| Formula | Symmetry | System | Functional | Remark | Result |
|---|---|---|---|---|---|
| BP (F-43m) with Si on 6.25% of the B sites (2.7×10²¹ cm⁻³) | - | periodic array of neutral dopants, at the undoped r2SCAN lattice, no spin-orbit coupling | TASK on r2SCAN geometries | not checked against measurements | free-electron count per dopant 1 |
| Si diffusion along the Cu(111)/β-Si₃N₄(0001) coincidence interface | - | periodic interface cell with 9:1 surface cells, 0° between the lattices, Si₃N₄ strain -0.3% × -0.3% | r²SCAN | this method missed its lab check; an idealized interface | migration barrier of the Si_Cu–V_Cu complex in the [1̄01] direction 1.42 eV; migration barrier of the Si_Cu–V_Cu complex in the [12̄1] direction 1.42 eV |
| corundum (Al₂O₃) | - | lanthanum atom occupying an aluminum lattice site paired with a carbon atom occupying an aluminum lattice site, charge -2, spin 1/2, about C1 symmetry, nucleus: Al with 6 O at 1.78 to 2.05 Å, 2.8 Å from the atom with the most spin | r2SCAN on HSE06 geometries | - | aluminum-27 nuclear quadrupole coupling eQV_zz/h -4.62 MHz; spin density integrated over the atom's Voronoi cell 0.011 electrons |
| HfZrO4 | Pc | S on O's site, polar orthorhombic phase, Hf and Zr in alternate (001) planes, charge +2, at a 3-fold site of O, C1 symmetry, atom: the defect's S, with 1 O, 2 Hf and 2 Zr as neighbours | HSE06 at r2SCAN's lattice | - | Einstein frequency along the stiffest axis (all other atoms fixed) 524 cm^-1 |
| nitrogen on oxygen's site in a stack of monoclinic HfO₂(010) sandwiched between TiN(001) electrodes with 7.5 more oxygen atoms per nm² | - | in monoclinic HfO₂, 4.5 Å from the outermost electrode layer at interface 1, site with 3 Hf nearest neighbours, areal density 9.4×10¹³ cm⁻² | HSE | one site in one model; far spins add noise; not checked against measurements | E_f at the electrode's E_F (N₂ and O₂ molecule references) 4.06 eV |
| indium gallium oxide (amorphous, 1 In per 2 Ga) | - | Ga atom (neighbours O at 1.81, 1.82, 1.84 and 1.92 Å; nearest metal Ga at 2.91 Å; 2.51 Å from the defect) at interstitial H (charge +1; as a hydroxyl; nearest metals Ga at 2.5 Å, In at 2.6 Å, Ga at 2.7 Å, Ga at 2.8 Å and In at 3.2 Å) | r²SCAN | such values missed their lab check; a learned potential made the glass; the sign means little, as η is near 1 | ⁷¹Ga C_Q -22.7 MHz; asymmetry parameter η of the electric field gradient tensor 0.95 |
| product complex of the gas-phase ligand exchange Ir(Me-amd)(CO)2 + SiH2Cl2 → IrCl(CO)2 + SiH2ClN(C(CH3)(NCH3))(CH3) | - | singlet; Me-amd: N,N'-dimethylacetamidinate | ωB97M-V//ωB97X-D3(BJ) | not checked against measurements | relative enthalpy ΔH at 298 K (isolated reactants taken as zero) -78.3 kJ mol⁻¹ |
| amorphous multicomponent oxide with In, Ga and Zn cations in a mole ratio of 5:1:6 | - | Zn atom (bonded to 4 O; 2.74 Å from the defect) at interstitial H (charge -1; as H on metal; nearest metals In at 1.9 Å, In at 2.1 Å, Zn at 2.7 Å, Zn at 2.9 Å and In at 3.1 Å) | HSE06 on r2SCAN geometries | such values missed their lab check; a learned potential made the glass; usually not the lowest form at this charge | electric quadrupole interaction constant C_Q(⁶⁷Zn) 16.5 MHz |